DFT results

Within LAK on r²SCAN+rVV10 geometries, 2H-MoS2 (P63/mmc) with Re on 12.5% of the Mo sites (2.3×10²¹ cm⁻³) (bulk layered crystal, periodic array of neutral dopants, at the undoped r2SCAN+rVV10 lattice, no spin-orbit coupling) (remark: not checked against measurements) is found to have an E_F − E_C (rigid-band approximation, undoped host at the same electron concentration) of 0.181 eV and a D(E_F) for rigid bands of the pure host at matched electron density of 2e+22 per eV per cm³.
Within B3LYP-D4/C-PCM with no outer waters, aqueous [FeF4]²⁻ (distorted tetrahedral, quintet) is found to have a r(Fe–F) of 1.968 angstrom.
An O atom (neighbours Ga at 1.84 Å (which has 4 O), In at 2.10 Å (6 O), In at 2.12 Å (5 O); 2.5 Å from the defect) at interstitial H (charge -1; as H on metal; nearest metals Zn at 1.8 Å, In at 2.0 Å, In at 2.4 Å, Ga at 2.7 Å and Ga at 2.7 Å) in melt-quenched amorphous InGaZnO4 (quench rate 3 K/ps) was studied in r²SCAN (remark: such values missed their lab check; a learned potential made the glass; usually not the lowest form at this charge), where its C_Q (e²qQ/h) of ¹⁷O equals 3.60 MHz and its quadrupolar asymmetry equals 0.45.
The reaction H* + H* → H2(g) (recombinative desorption) at neighbouring atoms of two dimers in one row (Ge-H and Ge-H) on otherwise clean Ge(001)-2×1 with in-plane strain ε∥ = +1.5% (periodic surface cell, 2.64 nm²) was studied in RPBE//r²SCAN+rVV10 (remark: r2SCAN+rVV10 missed its lab check on barriers), where its energy barrier equals 1.35 eV and its reverse reaction barrier relative to the adsorbed product state equals 0.83 eV.
Within r²SCAN, Cu substituting for Al at the Σ3 (112)[1-10] symmetric tilt grain boundary in L12 Al3Sc (with 0.61 solute atoms per square nanometre) (remark: the solute's site lies off the boundary plane) is found to have a shortest Cu–Al interatomic distance of 2.57 angstrom, a shortest Cu–Sc interatomic distance of 2.79 angstrom, a q_Bader(Cu solute) of -1.19 e and an extra boundary-normal displacement of the grains compared with the clean boundary (positive = expansion) of -0.03 angstrom.
Within CCSD(T)//ωB97X-D3(BJ), F atom elimination from SeO2F upon gas-phase electron capture to leave the SeO2⁻ anion (remark: not checked against measurements) is found to have a thermodynamic threshold energy at 0 K of -0.11 eV.
Within scalar-relativistic LDA, the strontium–iridium neutral-atom pair in isolation (head-on approach along the lowest potential curve found, at the stated c.m. energy) (remark: not checked against measurements; lacks spin-orbit coupling, which matters here) is found to have a distance of closest approach at 1 eV of 1.741 angstrom, a distance of closest approach at 3 eV of 1.687 angstrom, a distance of closest approach at 10 eV of 1.567 angstrom, a distance of closest approach at 30 eV of 1.397 angstrom and a distance of closest approach at 100 eV of 1.166 angstrom.
the gas-phase dissociation RhBr(CO) → RhBr + CO was studied in ωB97M-V//ωB97X-D3(BJ) (remark: not checked against measurements), where its bond dissociation energy (BDE) at 0 K equals 1.63 eV.
Within a collision-limit estimate on PBE0-D3(BJ), the gas-phase reaction IrI3 → IrI2 + I (remark: not checked against measurements; a ground state's spin is unsure; spin-orbit coupling is treated only roughly) is found to have a maximum possible log10 k∞ at 200 °C, k∞ in s⁻¹ of -3.7, a maximum possible log10 k∞ at 300 °C, k∞ in s⁻¹ of -0.4 and a maximum possible log10 k∞ at 400 °C, k∞ in s⁻¹ of 1.9.
Within RPBE, half-Heusler MgPtSb (remark: not checked against measurements) is found to have a squared free-carrier (Drude) plasma energy of 33.6 eV².
the electron-induced loss of a singly charged chlorine cation from gas-phase WFCl4 leaving neutral WFCl3 and 2 free electrons was studied in ωB97M-V//ωB97X-D3(BJ) (remark: not checked against measurements), where its thermodynamic threshold energy at 0 K equals 15.94 eV.
Within RPBE//rev-vdW-DF2, CH2CH* → C2H2* + H* on Co(0001) is found to have an activation energy from the adsorbed reactant of 0.25 eV.
the gas-phase dissociative electron attachment e⁻ + ZrF4(SMe2) → ZrF3(SMe2)⁻ + F was studied in B2GP-PLYP-D3(BJ)//ωB97X-D3(BJ) (remark: not checked against measurements; a ground state's spin is unsure), where its thermodynamic threshold energy at 0 K equals 6.27 eV.
Within a collision-limit estimate on ωB97M-V//PBE0-D3(BJ), the gas-phase reaction SiH3(NSi2H6) → SiH3 + NSi2H6 (NSi2H6: disilylamido) (remark: not checked against measurements) is found to have a maximum possible log10 k∞ at 200 °C, k∞ in s⁻¹ of -31.3, a maximum possible log10 k∞ at 300 °C, k∞ in s⁻¹ of -22.5 and a maximum possible log10 k∞ at 400 °C, k∞ in s⁻¹ of -16.3.
Cu_2 on clean MgO(100) (not reacted with the substrate) was studied in PBEsol (remark: the same calculation in r2SCAN+rVV10 missed its lab check), where its energy of the heaped or upright form less the flat-lying form equals -0.20 eV.
Within r²SCAN+rVV10, a free-standing (001) slab of antipolar orthorhombic (Pbca) ZrO2 with 6 cation layers (top and bottom surfaces each with 5 H2O added per 53 Å², Miller indices of the 10.1 × 5.3 × 5.1 Å cell) (remark: not checked against measurements; some molecules are loosely bound and turn easily; sensitive to the arrangement of H) is found to have an interplanar spacing of cation planes 1 and 2, indexed from the surface with the higher vacuum energy level of 2.558 angstrom, an interplanar spacing of cation planes 2 and 3, indexed from the surface with the higher vacuum energy level of 2.539 angstrom, an interplanar spacing of cation planes 3 and 4, indexed from the surface with the higher vacuum energy level of 2.542 angstrom, an interplanar spacing of cation planes 4 and 5, indexed from the surface with the higher vacuum energy level of 2.537 angstrom and an interplanar spacing of cation planes 5 and 6, indexed from the surface with the higher vacuum energy level of 2.539 angstrom.
the gas-phase dissociative ionization e⁻ + Ir(CO)3 → Ir(CO)2⁺ + CO + 2 e⁻ was studied in ωB97M-V//ωB97X-D3(BJ) (remark: not checked against measurements; a ground state's spin is unsure), where its thermodynamic threshold energy at 0 K equals 9.68 eV.
Within r²SCAN, the P_Ni defect in B2 nickel monoaluminide [Pm-3m] (remark: not checked against measurements) is found to have a one third of the trace of the isotropic elastic dipole tensor, Tr(P)/3 (positive if the defect expands the lattice) of 5.5 eV.
Within r²SCAN, a Zn atom (neighbours O at 1.93, 1.95 and 1.97 Å; H at 1.71 Å; nearest metal Zn at 2.77 Å; 1.71 Å from the defect) at interstitial H (charge -1; as H on metal; nearest metals Zn at 1.7 Å, Zn at 1.7 Å, In at 2.7 Å, In at 3.2 Å and Zn at 3.4 Å) in amorphous indium gallium zinc oxide with an atomic ratio of In:Ga:Zn = 2:1:2 (remark: not checked against measurements; a learned potential made the glass; usually not the lowest form at this charge; without the cell's charged background, about 0.2 eV higher per unit of positive charge; with the core hole its sign may differ) is found to have an initial-state chemical shift of the Zn 1s binding energy from its mean in the defect-free film of -0.21 eV and an initial-state chemical shift of the Zn 1s XPS binding energy from the same atom's defect-free value of -0.46 eV.
Ga,Nb-codoped polar orthorhombic Hf0.5Zr0.5O2 (Pca2₁) with 12.5% Ga and 12.5% Nb on the cation sites (zero stress, single Hf12Zr12Ga4Nb4O64 SQS cell, homogeneous polarization switching with polar and spacer layers interchanged) was studied in HSE06 on r²SCAN+rVV10 geometries (remark: not checked against measurements; may be too low, as this method's own top may lie elsewhere; another path to the same state is lower), where its energy barrier to polarisation reversal, ΔE_b equals 2.3 meV per formula unit.
The reaction [C6H6N]* + MoCl5 → Cl* + [C6H6N]MoCl4 at a full inhibitor layer of aniline (bound by aniline + OH* → C6H6N* + H2O; 4.2 per nm²), less one molecule per cell, on amorphous HfO2 with 6.7 OH per 100 Å² of surface (10 Pa gas pressure, 1.19 nm² cell) was studied in transition-state theory on rev-vdW-DF2//r²SCAN+rVV10 (remark: not checked against measurements; one patch of a glass that a learned potential made; with estimated vibrations), where its log10(k/s⁻¹) from the adsorbed state at 400 °C equals 7.9.
Within r²SCAN, an interstitial O2 molecule in a-InGaZnO of composition In:Ga:Zn = 3:1:2 (total charge 0, triplet O2 configuration, both O atoms without bonds to metal atoms) (remark: a learned potential made the glass) is found to have an O–O bond distance of 1.212 angstrom, a highest harmonic vibrational frequency of the defect atoms (host fixed) of 1534 cm⁻¹ and an average net Bader charge on that O of -0.07 e.
Within B3LYP-D4/C-PCM, the intermediate in the aqueous cleavage of the Si-O bond of SiH-O at a corner of the cage Si4O6, whose other corners bear H (a cluster model of hydrogen silsesquioxane) by HF2⁻ (3 further explicit waters, etchant at 1 mol/L, associative path; at this point: adduct) is found to have a Si–O(leaving group) distance of 1.714 angstrom, a length of the new Si-F bond of 1.750 angstrom and a ∠(new bond, bond to LG) of 90 °.
Within harmonic transition-state theory on RPBE//rev-vdW-DF2, EtCp* + O* → cyclo[C(CHCH3)CHCHCHCH]* + OH* on Ru(10-11) is found to have a log10 of the forward rate constant in s⁻¹ at 200 °C, per site at unit coverages of 0.8, a log10 of the forward rate constant in s⁻¹ at 300 °C, per site at unit coverages of 3.0, a log10 of the forward rate constant in s⁻¹ at 400 °C, per site at unit coverages of 4.5 and a 300 °C reverse rate constant per site at unit coverages, log10(k/s⁻¹) of 3.3.
Within r²SCAN with spin–orbit coupling + Boltzmann transport with a constant mean free path, RhSi (rhodium silicide) [P2_1/c] (crystal structure from r²SCAN, cell edges a, b, c in order of increasing length) (remark: the same calculation in r2SCAN missed its lab check) is found to have an apparent carrier conc. n_Hall at 295 K (from magnitude of avg. R_H) of 0.693 ×10²² cm⁻³ and a ratio of Hall mobility to mean free path (in nm) at 295 K of 0.914 cm² V⁻¹ s⁻¹.
A Cl atom (in Cl4Si2; bonded to Si; Cl-Si 2.11 Å; one of 3 alike) of the adsorbed product of the step N-H* + N-Si(SiCl3)Cl2* → (N)2Si(SiCl3)Cl* + HCl (earlier: Si2Cl6 binds at N-H and loses Cl as HCl; SiCl3 = trichlorosilyl) on (0001) face of beta-Si3N4 bearing 6.0 NH2 and 6.0 NH species per square nanometre (at a coverage of 0.67/nm²) was studied in r²SCAN+rVV10 (remark: the product may have lower forms), where its height h above the top non-H atom of the adsorbate-free slab equals 2.3 angstrom.
the Σ5 (310)[001] symmetric tilt grain boundary in CsCl-type RhAl was studied in LAK + Landauer transport (remark: the same calculation in r2SCAN missed its lab check on pure metals' clean boundaries), where its specific resistance (resistance × area) equals 2.26 fΩ m², its R̄ equals 49.7 % and its G/A (Landauer) equals 0.2196 ×10¹⁵ S/m².
the fragmentation of adsorbed AlH(CH3)2F into AlH(CH3)F and CH3 adspecies on Al-terminated RuAl(100) was studied in RPBE//rev-vdW-DF2 (remark: an earlier saddle may be higher), where its activation energy from the adsorbed reactant equals 0.51 eV.
Within r²SCAN-D4//PBE0-D3(BJ), the gas-phase reaction [Ag(Me-amd)]2 → 2 Ag(Me-amd) (Me-amd: N,N'-dimethylacetamidinato) (remark: not checked against measurements) is found to have a dissociation enthalpy at 298 K of 324.9 kJ mol⁻¹.
Within r²SCAN+rVV10//rev-vdW-DF2, the reaction Cu(acac)2* → Cu(acac)* + acac* on Al-terminated θ-CuAl2(001) precovered with 10.9 O per nm² (1.83 nm² cell, acac: acetylacetonate) (remark: the same calculation in rev-vdW-DF2 missed its lab check on clean surfaces' barriers; the layer has a lower arrangement that the search missed; the surface itself rearranges; counts from the reactant's rearranged layer; the top may be too high, as its layer is in a higher form than the reactant's; only an estimate, as no saddle converged; further bonds break past the saddle) is found to have an energy of the activated complex relative to the reactant in the gas phase of -4.40 eV.
The Ag_Si defect in diamond cubic silicon (defect charge -1, total spin 1, approximate point group C3v) was studied in r²SCAN on HSE06 geometries (remark: the ground state is unsure), where its net spin magnetization summed over all Ag sites equals 0.30 electrons and its net spin magnetization summed over all Si sites equals 1.70 electrons.
The Sc_i defect in ScSi (scandium monosilicide) [Cmcm] was studied in PBEsol + transition-state theory with r²SCAN vibrations (remark: the same calculation in r2SCAN missed its lab check on diffusion in compounds), where its lg D of the migrating defect in the [100] direction (a axis), D in cm² s⁻¹, 300 °C equals -8.9.